Computed values

At the r2SCAN+rVV10 and r2SCAN level, Ag2CdSiTe4 (No. 121) shows an electron Frohlich coupling of 0.181, an electron polaron binding of 3.4 meV, an electron polaron mass of 0.095 m_e, a hole Frohlich coupling of 0.386, a hole polaron binding of 7.3 meV and a hole polaron mass of 0.48 m_e. According to r2SCAN meta-GGA, calcium metagermanate perovskite (No. 62) has an electron Frohlich coupling of 1.80, an electron polaron binding of 144 meV, an electron polaron mass of 0.71 m_e, a hole Frohlich coupling of 3.73, a hole polaron binding of 308 meV and a hole polaron mass of 5.1 m_e. At the r2SCAN meta-GGA level, AgZn2AlS4 (No. 121) shows an electron Frohlich coupling of 0.549, an electron polaron binding of 23 meV, an electron polaron mass of 0.24 m_e, a hole Frohlich coupling of 1.27, a hole polaron binding of 54 meV and a mean longitudinal polar phonon of 42 meV. At the r2SCAN+rVV10 and r2SCAN level, C6H4CdN4S2 (P21/m) shows an electron Frohlich coupling of 6.94 and a mean longitudinal polar phonon of 22 meV. At the r2SCAN meta-GGA level, Ho2O2(CN2) (No. 164) shows an electron Frohlich coupling of 2.16, an electron polaron binding of 141 meV, an electron polaron mass of 1.1 m_e, a hole Frohlich coupling of 5.40, a hole polaron binding of 370 meV and a mean longitudinal polar phonon of 63 meV. According to r2SCAN+rVV10 and r2SCAN, AgAlP2Se6 (No. 5) has an electron Frohlich coupling of 0.497, an electron polaron binding of 12 meV, an electron polaron mass of 0.27 m_e, a hole Frohlich coupling of 0.789, a hole polaron binding of 19 meV and a hole polaron mass of 0.71 m_e. At the r2SCAN meta-GGA level, thallium iodate (No. 160) shows an electron Frohlich coupling of 3.73, an electron polaron binding of 90 meV, an electron polaron mass of 1.3 m_e, a hole Frohlich coupling of 7.26 and a mean longitudinal polar phonon of 23 meV. At the r2SCAN+rVV10 and r2SCAN level, Ba2ZnSbN (No. 11) shows an electron Frohlich coupling of 1.56, an electron polaron binding of 44 meV, an electron polaron mass of 1.2 m_e, a hole Frohlich coupling of 1.06, a hole polaron binding of 30 meV and a hole polaron mass of 0.37 m_e. According to r2SCAN+rVV10 and r2SCAN, Mg2Al2S5 (No. 164) has an electron Frohlich coupling of 1.27, an electron polaron binding of 63 meV, an electron polaron mass of 0.61 m_e and a mean longitudinal polar phonon of 49 meV. At the r2SCAN meta-GGA level, Cu3Ga3SiSe8 (No. 81) shows an electron Frohlich coupling of 0.216, an electron polaron binding of 6.6 meV, an electron polaron mass of 0.15 m_e, a hole Frohlich coupling of 0.537, a hole polaron binding of 17 meV and a hole polaron mass of 0.91 m_e. At the r2SCAN meta-GGA level, ErPS (No. 62) shows an electron Frohlich coupling of 0.490, an electron polaron binding of 14 meV, a hole Frohlich coupling of 0.527, a hole polaron binding of 15 meV, a hole polaron mass of 0.38 m_e and a mean longitudinal polar phonon of 28 meV. According to r2SCAN meta-GGA, calcium zirconium borate (No. 148) has an electron Frohlich coupling of 4.44, an electron polaron binding of 349 meV, an electron polaron mass of 6.5 m_e, a hole Frohlich coupling of 4.63, a hole polaron binding of 362 meV and a hole polaron mass of 8.5 m_e.